DFT results

Mg3CdS3Se (R3m); DFT-r2SCAN; electron effective mass m* 0.25 mₑ
AlInCdO4 (R3m); DFT-PBE; electron effective mass m* 0.21 mₑ
W4Se7S (R3m), sheet, 1 ML; r2SCAN+D3(BJ); electron effective mass m* 0.34 mₑ
SnO (Pmn2_1), sheet, thickness of 3 layers; rev-vdW-DF2; electron effective mass m* 0.36 mₑ
ZrHfBr7Cl (P1); DFT (LDA) (remark: doubtful); electron effective mass m* 4.74 mₑ
TiHfSrBaO6 (Pmmm); DFT-r2SCAN; electron effective mass m* 0.71 mₑ
InBiSe3 (C2/m); r2SCAN+D3(BJ); electron effective mass m* 0.29 mₑ
GaAlN2 (R-3m); r2SCAN+D3(BJ) (remark: doubtful); electron effective mass m* 0.34 mₑ
GaBAl6N8 (Pm); optB88-vdW; electron effective mass m* 0.35 mₑ
Mg3I5Cl (P31m); DFT-r2SCAN; electron effective mass m* 0.56 mₑ
Ba4HF3Cl4 (I-42m); DFT-PBE; electron effective mass m* 0.57 mₑ
Hf4SiGe3O16 (P-43m); DFT-PBEsol; electron effective mass m* 0.73 mₑ
SnRbCsClI5 (Imm2); DFT-PBE (remark: doubtful: the gap is so narrow that the bands may be inverted); electron effective mass m* 0.23 mₑ
MgPb3I8 (P2/m), sheet, 2 layers; PBE+D3(BJ); electron effective mass m* 0.28 mₑ
SrBa3H6N2Se12 (P-6); DFT-r2SCAN; electron effective mass m* 0.49 mₑ
Al2GaAsSb2 (Imm2); DFT-PBEsol (remark: doubtful); electron effective mass m* 0.15 mₑ
ZrPtS2Se2 (Pm); rev-vdW-DF2 (remark: doubtful); electron effective mass m* 0.36 mₑ
SnPbBr4 (C2/m); GLLB-SC; electron effective mass m* 0.51 mₑ
YLaH6O6 (P-6); DFT (LDA); electron effective mass m* 0.55 mₑ
Cu4Li3NaO4 (Imm2); DFT-r2SCAN; electron effective mass m* 0.65 mₑ
TiZrHf2N4Br4 (Fmm2); PBE+D3(BJ) (remark: doubtful); electron effective mass m* 0.50 mₑ
GaAgKCsF6 (F-43m); DFT-PBE; electron effective mass m* 0.46 mₑ
HfGeZrTiO8 (Pm); DFT-PBEsol; electron effective mass m* 0.84 mₑ
SnGeS4 (P2/m); DFT (LDA) (remark: doubtful); electron effective mass m* 0.49 mₑ